tetragonal Ti₃ZrPb₄O₁₂ (I4mm); DFT-r2SCAN; strain at the best match to Si(001) that keeps its symmetry: 2.1 %; strain at the best simple match to Si(001) that keeps its symmetry: 2.1 %; strain at the best simple match to Si(001): 2.1 %
tetragonal LiRb₃Ge₉ (P4); DFT-r2SCAN; strain at the best match to Si(001) that keeps its symmetry: 1.6 %; smallest cell that fits Si(001) within 2%: 59 Å²; strain at the best simple match to Si(001) that keeps its symmetry: 1.6 %; strain at the best simple match to Si(001): 1.6 %
tetragonal Zn₂BeP₂ (P4₂/nmc); DFT-r2SCAN; strain at the best match to Si(001) that keeps its symmetry: 1.4 %; smallest cell that fits Si(001) within 2%: 59 Å²; strain at the best simple match to Si(001) that keeps its symmetry: 1.4 %; strain at the best simple match to Si(001): 1.4 %
zinc-blende GaAs; DFT-r2SCAN; strain at the best match to Si(001) that keeps its symmetry: 3.9 %; smallest cell that fits Si(001) within 2%: 133 Å²; strain at the best simple match to Si(001) that keeps its symmetry: 3.9 %; strain at the best simple match to Si(001): 3.9 %
tetragonal Ga₂ZnGeP₄ (I4̄2m); DFT-r2SCAN; strain at the best match to Si(001) that keeps its symmetry: 0.1 %; smallest cell that fits Si(001) within 2%: 30 Å²; strain at the best simple match to Si(001) that keeps its symmetry: 0.1 %; strain at the best simple match to Si(001): 0.1 %
tetragonal K₃CsGe₉ (I4mm); DFT-r2SCAN; strain at the best match to Si(001) that keeps its symmetry: 0.7 %; smallest cell that fits Si(001) within 2%: 59 Å²; strain at the best simple match to Si(001) that keeps its symmetry: 0.7 %; strain at the best simple match to Si(001): 0.7 %
tetragonal Ti₃ZrBi₂Na₂O₁₂ (P4); DFT-r2SCAN; strain at the best match to Si(001) that keeps its symmetry: 0.1 %; smallest cell that fits Si(001) within 2%: 30 Å²; strain at the best simple match to Si(001) that keeps its symmetry: 0.1 %; strain at the best simple match to Si(001): 0.1 %
tetragonal Ta₂CuNa₃Sb₂O₁₂ (P4₂/n); DFT-r2SCAN; strain at the best match to Si(001) that keeps its symmetry: 0.2 %; smallest cell that fits Si(001) within 2%: 59 Å²; strain at the best simple match to Si(001) that keeps its symmetry: 0.2 %; strain at the best simple match to Si(001): 0.2 %